At the GGA-PBE level, Li2TiF6 [P42/mnm, no. 136] shows an enthalpy of formation of -3.3 eV atom⁻¹.
According to r²SCAN+D4, rock-salt SrTe (remark: doubtful: it includes the strain energy of another functional's geometry) has an enthalpy of formation of -2.0 eV atom⁻¹.
According to GGA-PBE, TiMoGe2Si2 [C2, no. 5] has a shortest interatomic distance d_min of 2.545 Å.
At the MACE-MPA-0 (machine-learned potential) level, InCu3O2 [R-3m] shows a min. optical phonon freq. at Γ (imag. as negative) of 37.50 cm-1.
At the rev-vdW-DF2 level, IrCuAl2 [Cmme] (remark: doubtful: it includes the strain energy of another functional's geometry) shows an enthalpy of formation of -0.6 eV atom⁻¹.
At the GGA-PBEsol level, the ordered CdSe0.5Te0.5(11-20) surface [P3m1, no. 156] (slab thickness = 4.5 Å) shows a surface energy γ of 0.2 J/m².
At the DFT-LDA level, GeSb2S4 [R3m] shows an elastic stiffness constant C13 of 30.34 GPa, an elastic stiffness constant C33 of 62.44 GPa, an elastic stiffness constant C44 of 43.51 GPa and a Poisson's ratio (Voigt–Reuss–Hill average) of 0.224.
Experiment gives PbBi4Te7 (P-3m1) a band gap of 0.2 eV. According to r²SCAN+D3(BJ), kochkarite (PbBi4Te7) has a calculated largest gap near E_F of 0.544 eV and a calculated HOMO-LUMO gap of 0.544 eV.
Experimentally, GaN (wurtzite, P63mc) has a bulk modulus of 195 GPa. At the PET-MAD-S 1.6 (machine-learned potential) level, zinc-blende GaN shows a bulk elastic modulus of 189 GPa.
According to DFT-LDA, Ge substituting for Al (site 2 of 2) in InAl2P3 [P3m1] (1 in 8) (remark: doubtful: the moment doesn't fit the electron count, so bands are partly filled on this k-mesh) has a cell spin magnetic moment of 0.761 μ_B and a maximum atom-resolved spin moment of 0.157 μ_B.
At the LAK level, a Ru atom occupying a Mo lattice site in LiMoN2 [Cm, no. 8] (+2% biaxial strain in the (10-10) plane (indexed on the ordered cell), 25% Ru doping) shows a density of states N(E) averaged over approximately E_F ± 0.4 eV of 0.183 states/eV per atom.
At the PBE+D3(BJ) level, a nanosheet of Hf2PS2Cl [Pm, no. 6] (1-layer slab) shows a cleavage energy E_cl of 0.4 J/m².
At the GGA-PBE level, a F atom occupying an O lattice site in rutile SnO2 (12.5% F-doped, under +3% (001) epitaxial strain) shows a unit cell dimension a of 4.965 Å, a c-axis length of 3.295 Å, an avg. dopant–NN distance (3 neighbors) of 2.273 Å and a ΔV/V (per-atom volumes) of 3.333 %.
According to PBE+D3(BJ), InGaSe2 [Pm] has a bulk elastic modulus of 29 GPa.
Experiment gives HfN (Fm-3m) a work function of 3.7 eV. At the revPBE level, the rock-salt HfN(0 0 1) surface (slab thickness = 6.8 Å) shows a work function of 1.9 eV.
According to GGA-PBE, a sheet of GeSb2S2Te2 [R3m] (2 layers) (remark: doubtful) has a VBM depth below vacuum of 5.1 eV.
At the r2SCAN meta-GGA level, C14 ScFe2 [P63/mmc] shows a density of states N(E) averaged over approximately E_F ± 0.4 eV of 0.618 states/eV per atom, a spin polarization near E_F of -24.49 % and a maximum atom-resolved spin moment of 2.205 μ_B.
According to HSE06@PBE, ordered Si0.5Sn0.5 [P3m1, no. 156] has a calculated electronic band gap of 1.0 eV.
According to PBE+D3(BJ), NbW3S8 [Cm, no. 8] has an enthalpy of formation of -1.0 eV atom⁻¹.
According to r2SCAN meta-GGA, a Ga atom occupying a Si lattice site (site 1 of 2) in ordered Pt2Ge0.25Si0.75 [C2/m, no. 12] (with 11.1% gallium) has a unit cell dimension a of 8.236 Å, a lattice parameter b of 11.26 Å, a c-axis length of 4.102 Å, an avg. dopant–NN distance (8 neighbors) of 2.528 Å and a ΔV/V (per-atom volumes) of 0.303 %.
According to r2SCAN meta-GGA, Ti2CoNi3Si6 [Amm2, no. 38] (remark: doubtful: the average over energy may be far from the value at the Fermi level itself, and can even change the other way) has a density of states N(E) averaged over approximately E_F ± 0.4 eV of 0.285 states/eV per atom.
According to GGA-PBEsol, ordered HgSe0.25Te0.75 [Pmm2, no. 25] has an enthalpy of formation of -0.2 eV atom⁻¹.
According to rev-vdW-DF2, a Ta atom occupying a Mo lattice site in ordered W0.5Mo0.5SeTe [P-6m2, no. 187] (substituted fraction x = 1/4) has an energy of substitution of 0.1 eV.
According to r2SCAN meta-GGA, the ordered Cd0.5Hg0.5S0.5Se0.5(11-20) surface [R3m, no. 160] (slab thickness = 6.4 Å) has a surface energy γ of 0.3 J/m².